compound  case  functional  remark  activation energy of permeability (peak of the lowest-barrier path across the glass, gas-phase reference) [eV]  activation energy for diffusion, from the most stable site to the top of the easiest path through the glass [eV]
amorphous HfAl2O5  one Kr atom, at one cell's bottleneck, in a ring of 4 Al, 2 Hf and 6 O atoms, centred 1.14 Å from the nearest atom of the undisturbed glass, closest contact Kr to O 2.47 Å  r²SCAN on r²SCAN+rVV10 geometries  not checked against measurements; a learned potential made the glass; bonds of the glass change; one of the path's saddles is unconfirmed, so the barrier may be too low; a lower path may be missing  7.31  4.16